Crystal, Symmetry, Method, Remark, Result
Pr5Tl3, "I4/mcm, tetragonal", DFT-r2SCAN, 4f moments left out, "normalized volume derivative of the magnetic moment, (V/M)(dM/dV) 5.70; bulk modulus (K) 45.3 GPa"
CaPd8Al4, "I4/mmm, tetragonal", DFT-r2SCAN, -, modulus of elasticity in shear 51.6 GPa; Young's modulus 138 GPa; Poisson ratio (ν) 0.34; volumetric mass density 8.15 g/cm³; bulk modulus (K) 142 GPa; elastic anisotropy (universal index) 0.47
Sc(NH3)2Br3, P-1, r2SCAN+rVV10, -, density of states effective mass for electrons 5.1 mₑ; effective density of states in the conduction band at 300 K 2.9e+20 per cm³; energy offset of the second conduction band from the first 0.00 eV; valence-band hole effective mass 5.3 mₑ; m_dh* 8.8 mₑ; valence-band effective DOS at 300 K 6.5e+20 per cm³
LaSc2Cu9, P63/mmc, DFT-r2SCAN, -, bandwidth of hyperbolic dispersion 0.00 eV; ⟨ε_2^inter⟩ (800–2500 nm) 49